r2SCAN+rVV10 gives a free-standing (010) film of 6 cation layers cut from polar orthorhombic (Pca21) HfO2 (polar axis c, 2×1 cell, bare, doped with 1 La for Hf and 1 interstitial H per 53 Å² cell, dopants in the middle layers) (remark: not checked against measurements) a mean change on doping in the bond vectors of cation layer 1, counted from the face with the higher vacuum level before doping of 0.04 angstrom, a mean change on doping in the bond vectors of cation layer 2, counted from the face with the higher vacuum level before doping of 0.10 angstrom, a mean change on doping in the bond vectors of cation layer 3, counted from the face with the higher vacuum level before doping of 0.18 angstrom, a mean change on doping in the bond vectors of cation layer 4, counted from the face with the higher vacuum level before doping of 0.29 angstrom, a mean change on doping in the bond vectors of cation layer 5, counted from the face with the higher vacuum level before doping of 0.34 angstrom and a mean change on doping in the bond vectors of cation layer 6, counted from the face with the higher vacuum level before doping of 0.21 angstrom.
r2SCAN+rVV10 predicts that a free-standing (110) film of 6 cation layers cut from rutile (P42/mnm) TiO2 (2×1 cell, bare, doped with 1 Sr for Ti and 1 O vacancy per 38 Å² cell, dopants in the outermost cation layer) (remark: not checked against measurements) has a mean bond-vector displacement upon doping in cation plane 1 from the face nearest the dopants of 1.15 angstrom, a mean bond-vector displacement upon doping in cation plane 2 from the face nearest the dopants of 0.16 angstrom, a mean bond-vector displacement upon doping in cation plane 3 from the face nearest the dopants of 0.07 angstrom, a mean bond-vector displacement upon doping in cation plane 4 from the face nearest the dopants of 0.03 angstrom, a mean bond-vector displacement upon doping in cation plane 5 from the face nearest the dopants of 0.01 angstrom and a mean bond-vector displacement upon doping in cation plane 6 from the face nearest the dopants of 0.01 angstrom.
r2SCAN+rVV10 predicts that a vacuum-separated Hf0.5Zr0.5O2 (100) slab containing 6 cation planes and constructed from the non-centrosymmetric orthorhombic structure (space group Pca2_1) (polar axis ∥ c, Hf–Zr alternating planes, 1×2 cell, bare, 1 Sr on Hf and 1 V_O per 51 Å² cell, dopants one cation layer beneath the surface at the lower-vacuum-level face (as found before doping)) (remark: not checked against measurements; includes a lasting rearrangement of the host) has a mean change on doping in the bond vectors of cation layer 1, counted from the face with the higher vacuum level before doping of 0.01 angstrom, a mean change on doping in the bond vectors of cation layer 2, counted from the face with the higher vacuum level before doping of 0.02 angstrom, a mean change on doping in the bond vectors of cation layer 3, counted from the face with the higher vacuum level before doping of 0.04 angstrom, a mean change on doping in the bond vectors of cation layer 4, counted from the face with the higher vacuum level before doping of 0.17 angstrom, a mean change on doping in the bond vectors of cation layer 5, counted from the face with the higher vacuum level before doping of 0.52 angstrom and a mean change on doping in the bond vectors of cation layer 6, counted from the face with the higher vacuum level before doping of 0.59 angstrom.
r2SCAN+rVV10 gives a vacuum-separated ZrO2 (010) slab containing 6 cation planes and constructed from the non-centrosymmetric orthorhombic structure (space group Pca2_1) (gadolinium substituted for zirconium in the outermost cation layer, 2 Gd and 1 oxygen vacancy per 54 Å² (2×1) cell, bare surfaces, polar axis along c) (remark: not checked against measurements) a mean bond-vector displacement upon doping in cation plane 1 from the face nearest the dopants of 0.69 angstrom, a mean bond-vector displacement upon doping in cation plane 2 from the face nearest the dopants of 0.29 angstrom, a mean bond-vector displacement upon doping in cation plane 3 from the face nearest the dopants of 0.11 angstrom, a mean bond-vector displacement upon doping in cation plane 4 from the face nearest the dopants of 0.03 angstrom, a mean bond-vector displacement upon doping in cation plane 5 from the face nearest the dopants of 0.01 angstrom and a mean bond-vector displacement upon doping in cation plane 6 from the face nearest the dopants of 0.01 angstrom.